Within GGA-PBEsol, ordered K0.25Cs0.75I (Cmmm, No. 65) is found to have a me* of 0.34 mₑ.
Zr3Pt2Si4 (C2/m, No. 12) ((010) biaxial strain, ε = +1.5%) was studied in HSE, where its average DOS within approximately ±0.2 eV of the Fermi level equals 0.196 states/eV per atom.
Within r²SCAN, ordered Sn0.3Ge0.4Si0.3 (Imm2, No. 44) is found to have a cell volume per atom of 25.4 Å3/atom.
CuTa2Sb3 (P-4m2, No. 115) was studied in GGA-PBEsol, where its cell volume per atom equals 19.3 Å3/atom.
Within GGA-PBEsol, FeRh4In5 (P4/mmm, No. 123) (in the unit cell of FeCo4In5) is found to have an average nearest-neighbor distance of 2.664 Å and an average of the 8 shortest interatomic distances from the Rh site of 2.694 Å.
Within HSE06+D3(BJ), Cu2Te (copper(I) telluride) (Cmcm, No. 63) (remark: doubtful: it relaxed to a cell whose proportions differ from the given one's by over 8%) is found to have an average DOS within approximately ±0.2 eV of the Fermi level of 0.256 states/eV per atom.
Ta6Pd7 (R-3m, No. 166) was studied in HSE, where its formation energy equals -0.21 eV atom⁻¹.
TiAuAl (P63/mmc, No. 194) was studied in GGA-PBEsol, where its average DOS within approximately ±0.2 eV of the Fermi level equals 0.907 states/eV per atom.
Within HSE, Sn3Ge (I-42d) (on the lattice of InSn3) is found to have a calculated VBM–CBM gap of 0.00 eV.
YSc2Sb3 (I4/mmm, No. 139) was studied in GGA-PBEsol, where its average DOS within approximately ±0.2 eV of the Fermi level equals 0.180 states/eV per atom, its polycrystalline shear modulus in the Voigt-Reuss-Hill approximation equals 36.94 GPa, its E_Hill equals 94.01 GPa, its C11 equals 114.5 GPa, its C12 equals 69.67 GPa and its C13 equals 20.87 GPa.
Within LAK, Mg5HgS4Se2 (P3m1, No. 156) (under biaxial strain of -4.5% in the (11-20) plane, other dimensions fixed) is found to have a hole effective mass mh* harmonically averaged over directions of 0.580 mₑ and a median of the optical transition energies of 7.500 eV.
PdIn2 (I4/mcm, No. 140) was studied in MACE-MPA-0 (machine-learned potential), where its cell volume per atom equals 21.1 Å3/atom.
SrCaAu2Sn2 (P-3m1, No. 164) was studied in DFT-LDA, where its average DOS within approximately ±0.2 eV of the Fermi level equals 0.349 states/eV per atom.
Within PET-OMat-S+D3(BJ) (machine-learned potential), HgMg4S5 (I-4) is found to have a C44 of 25.44 GPa, a Poisson's ratio from the Hill-averaged bulk and shear moduli of 0.368, a polycrystalline P-wave velocity of 4.951 km s⁻¹, an isotropic aggregate VS of 2.262 km s⁻¹ and an elastic Debye temperature θD of 267.3 K.
Within GFN1-xTB (tight binding), TaW6 (C2/m, No. 12) is found to have a cell volume per atom of 16.7 Å3/atom.
Within SOGGA, HgIn4Sb4Se (R3m) (-0.8% uniaxial strain along [11-20]) is found to have a total energy per atom referenced to zero strain of 0.276 meV per atom and a uniaxial stress (tension positive) of -0.370 GPa.